Task: estimate the r2SCAN+rVV10 result for ordered In₀.₇₅Ga₀.₂₅Sb in P4̄3m.
Answer: volume 33.0 Å³/atom

Q: What does DFT (r2SCAN) give for CaCoSi2 in Cmcm?
A: The volume is 16.6 Å³/atom.